Calculated properties

We ran DFT-PBEsol on neutral Al_Ni in ScNi2Al3 in P63/mmc, no. 194 (48-atom cell, from the pure elements) and found that its energy of formation is 1.1 eV.
When neutral Ag_Au (next to 3 Ag, 7 Au and 2 Pt) in PtAu4Ag in Cmc21, no. 36 (36-atom cell, from the pure elements) is calculated with PET-OMAD-S (machine-learned potential), the energy of formation is 0.0 eV.
We ran PET-MAD-S 1.6 (machine-learned potential) on neutral V_Mo (site 1 of 4) in TiNbMo6 in Amm2, no. 38 (32-atom cell, from the pure elements) and found that its energy of formation is 4.3 eV.
When a neutral K vacancy in K2RuBr6 in C2/m (36-atom cell, from the pure elements) is calculated with hybrid DFT (HSE06) (remark: doubtful: it includes the strain energy of another functional's geometry), the energy of formation is 4.8 eV.
We ran DFT (r2SCAN) on neutral V_Mg in Mg2InAl3O8 in C2/m, no. 12 (28-atom cell, from the pure elements) and found that its energy of formation is 8.8 eV.
When a neutral P vacancy (site 3 of 3) in Y8P4Se3 in C2/m (30-atom cell, from the pure elements) is calculated with DFT-PBEsol, the energy of formation is 3.7 eV.
We ran DFT-PBEsol on neutral Br_P in Zn2PBr in I-42d, no. 122 (32-atom cell, from the pure elements) and found that its energy of formation is 2.4 eV.
When neutral Gd_Sr in double perovskite Sr2GdRuO6 (40-atom cell, from the pure elements) is calculated with DFT-PBEsol (remark: not the ground state), the energy of formation is -1.6 eV.
When neutral H_i in Zr4C2NO in R-3m, no. 166 (32-atom cell, from the pure elements) is calculated with DFT (r2SCAN), the energy of formation is 0.6 eV.
We ran optPBE-vdW on neutral V_Ag in AgCu7 in P2/m, no. 10 (32-atom cell, Cu-rich) (remark: doubtful: it includes the strain energy of another functional's geometry) and found that its energy of formation is 0.5 eV.
We ran r²SCAN-L on neutral Zr_W in ZrWO4 in I41/amd, no. 141 (24-atom cell, from the pure elements) (remark: doubtful: it includes the strain energy of another functional's geometry) and found that its energy of formation is -6.0 eV.
We ran rVV10 on neutral V_Se in TiSnS2Se2 in P-3m1, no. 164 (54-atom cell, from the pure elements) (remark: doubtful) and found that its energy of formation is 0.8 eV.